According to B2GP-PLYP-D3(BJ)//ωB97X-D3(BJ), the gas-phase dissociative electron attachment e⁻ + SnF(OH)2 → Sn(OH)2 + F⁻ (remark: not checked against measurements) has a 0 K thermochemical threshold energy of -0.57 eV. According to PBE0-D3(BJ)//ωB97X-D3(BJ), the gas-phase dissociative ionization e⁻ + GeHEt2 → GeEt2⁺ + H + 2 e⁻ (remark: not checked against measurements) has a 0 K thermochemical threshold energy of 9.76 eV. At the B2GP-PLYP-D3(BJ)//ωB97X-D3(BJ) level, the reaction PtCl(CO)2(g) + e⁻ → PtCl(CO)⁻(g) + CO⁺(g) + e⁻ (remark: not checked against measurements) shows a 0 K thermochemical threshold energy of 11.30 eV. At the ωB97M-V//ωB97X-D3(BJ) level, the electron-impact fragmentation of SiH2(NH2)2 gas into the cation SiH(NH2)2⁺ and the atomic anion H⁻ (remark: not checked against measurements) shows a 0 K thermochemical threshold energy of 8.96 eV. According to CCSD(T)//ωB97X-D3(BJ), dissociative electron attachment to gas-phase FeH producing Fe⁻ and H (remark: not checked against measurements; spin-contaminated) has a 0 K thermochemical threshold energy of 1.85 eV. According to r2SCAN-D4//ωB97X-D3(BJ), the gas-phase ion-pair formation e⁻ + InEtCl → InEt⁺ + Cl⁻ + e⁻ (remark: not checked against measurements) has a 0 K thermochemical threshold energy of 6.35 eV. According to CCSD(T)//ωB97X-D3(BJ), the gas-phase dissociative ionization e⁻ + BCl(PH3) → B(PH3)⁺ + Cl + 2 e⁻ (remark: not checked against measurements; a ground state's spin is unsure; the neutral has a lower form) has a 0 K thermochemical threshold energy of 11.54 eV. According to PBE0-D3(BJ)//ωB97X-D3(BJ), the gas-phase dissociative ionization e⁻ + SiMe3(Me-amd) → SiMe3⁺ + Me-amd + 2 e⁻ (Me-amd: N,N'-dimethylacetamidinato) (remark: not checked against measurements) has a 0 K thermochemical threshold energy of 10.12 eV. At the CCSD(T)//ωB97X-D3(BJ) level, the electron-attachment-induced fragmentation of vapor-phase RuI4 into RuI3⁻ and neutral I (remark: not checked against measurements; a large triples correction) shows a 0 K thermochemical threshold energy of -2.03 eV. According to ωB97M-V//ωB97X-D3(BJ), the gas-phase dissociative electron attachment e⁻ + MeOCH2CH2OMe → CH2OMe⁻ (rearranged) + CH2OMe (parent molecule: 1,2-dimethoxyethane) (remark: not checked against measurements) has a 0 K thermochemical threshold energy of 1.69 eV. According to r2SCAN-D4//ωB97X-D3(BJ), the gas-phase ion-pair formation e⁻ + SiMeCl2 → SiMeCl⁺ + Cl⁻ + e⁻ (remark: not checked against measurements) has a 0 K thermochemical threshold energy of 8.40 eV. At the ωB97M-V//ωB97X-D3(BJ) level, the gas-phase dissociative ionization e⁻ + TeOCl2 → TeCl2⁺ + O + 2 e⁻ (remark: not checked against measurements) shows a 0 K thermochemical threshold energy of 12.35 eV. At the r2SCAN-D4//ωB97X-D3(BJ) level, dissociative ionization of gaseous WF4Cl2 into WF3Cl2 + F⁺ + 2 e⁻ by electron impact (remark: not checked against measurements) shows a 0 K thermochemical threshold energy of 22.28 eV. At the ωB97M-V//ωB97X-D3(BJ) level, the fragmentation of gaseous Rh(OAc) into Rh⁻ and OAc upon electron attachment (remark: not checked against measurements; an atom's spin-orbit lowering may be too small) shows a 0 K thermochemical threshold energy of 2.85 eV. At the B2GP-PLYP-D3(BJ)//ωB97X-D3(BJ) level, the gas-phase dissociative electron attachment e⁻ + tfac → CH3C(O)CHCO + CF3⁻ (parent molecule: the neutral radical of the trifluoroacetylacetonato ligand) (remark: not checked against measurements) shows a 0 K thermochemical threshold energy of -0.68 eV. According to B2GP-PLYP-D3(BJ)//ωB97X-D3(BJ), the electron-impact fragmentation of MoCl4I gas into the cation MoCl4⁺ and the atomic anion I⁻ (remark: not checked against measurements) has a 0 K thermochemical threshold energy of 6.68 eV.